rMGGAC run on cubic xenon [Im-3m], at 1.5 GPa finished: computed smallest direct gap = 8.141 eV [experimental value: Xe (solid, Fm-3m) at ambient pressure: band gap 9.3 eV (55 K)]
EV93 run on Sr2Bi2O2S3 [C2/m] finished: hole mass (harmonic mean over directions) = 0.602 m_e
SOGGA run on monoclinic Mn6S4SeTe [Cm] (remark: not the ground state) finished: magnetic moment = 2.48 μB/atom
DFT (r2SCAN) run on antiperovskite La3InN finished: lowest optical phonon at the zone centre (negative if imaginary) = 81.52 cm⁻¹
hybrid DFT (HSE06) run on rhombohedral SnPbSi4CGe5 [R3] finished: density of states within about 0.4 eV of the Fermi level = 0.108 states/eV per atom
DFT (PBEsol) run on monoclinic CsAgAu2Se2 [C2/m], C2/m order with 33% unlike pairs finished: volume = 30.6 Å³/atom
DFT (PBEsol) run on Mg3MnO4 [Pmmm] finished: magnetic moment = 0.00 μB/atom
DFT (LDA) run on tetragonal Fe7Al [I4/mmm], +2.4% biaxial strain in the (001) plane finished: density of states within about 0.2 eV of the Fermi level = 1.032 states/eV per atom, spin polarisation near the Fermi level = 33.28 %, largest spin moment on one atom = 2.202 μB, magnetocrystalline anisotropy (positive for an easy axis) = -0.056 meV/atom, magnetocrystalline anisotropy per volume (positive for an easy axis) = -0.839 MJ/m³, orbital moment of the most magnetic element = 0.039 μB
PET-OMat-S (machine-learned potential) run on tetragonal V2PdAu [P4/mmm] finished: volume = 14.8 Å³/atom
DFT (PBEsol) run on rhombohedral VPd2Au [R-3m] finished: volume = 14.8 Å³/atom
DFT (PBEsol) run on tetragonal Zr4FeIr3 [I4/mmm] finished: formation energy = -0.66 eV/atom
HSEsol run on thallium(I) fluoride, sheet finished: computed band gap = 4.49 eV
DFT (LDA) run on cubic PbTi2SiO6 [Fm-3m], at 8 GPa finished: hole mass (harmonic mean over directions) = 0.377 m_e
hybrid DFT (HSE06) run on orthorhombic Pb2Si2CGe3 [Cmm2] finished: density of states within about 0.2 eV of the Fermi level = 0.277 states/eV per atom
DFT (PBEsol) run on TiCoIrAl [P4222], on the lattice of TiCoNiAl finished: magnetic moment = 0.19 μB/atom
DFT (r2SCAN) run on Pt2Ni [C2/m] finished: mean distance from the Pt site to its 12 nearest neighbours = 2.709 Å
DFT (r2SCAN) run on monoclinic Ga4TiO8 [C2/m], at 6 GPa finished: longest distance from O to its first shell of neighbours = 2.043 Å, change in volume = -3.587 %
SevenNet-l3i5 (machine-learned potential) run on In3Al2As2Sb3 [R3m] finished: formation energy = -0.17 eV/atom
DFT (r2SCAN) run on orthorhombic V6WPd [Fmmm] finished: lattice constant a = 6.000 Å, lattice constant b = 6.004 Å, lattice constant c = 12.13 Å, density = 9.054 g/cm³, mean distance to the nearest neighbour = 2.577 Å
DFT (PBEsol) run on tetragonal Sr2Ca2AsBiO [I4mm], +3% biaxial strain in the (110) plane finished: onset of strong absorption (10 per μm) = 1.801 eV, reflectance at 589 nm = 35.99 %, refractive index at 589 nm = 3.770, refractive index at 193 nm = 1.077, extinction coefficient at 193 nm = 1.728
DFT (LDA) run on triclinic C3H5N9 [P-1], at 1.5 GPa finished: computed band gap = 3.06 eV
hybrid DFT (HSE06) run on tetragonal GaAlSb2 [P-4m2], P-4m2 order with 22% unlike pairs finished: lattice constant a = 4.351 Å, lattice constant c = 18.46 Å, density = 4.848 g/cm³, mean distance to the nearest neighbour = 2.664 Å
hybrid DFT (HSE06) run on Mo3AlC2 [P63/mmc] finished: volume = 12.2 Å³/atom
DFT (PBEsol) run on orthorhombic MnFe8Pd2Ni [Pmm2], +2.4% uniaxial strain along [001] (remark: doubtful) finished: volume = 11.7 Å³/atom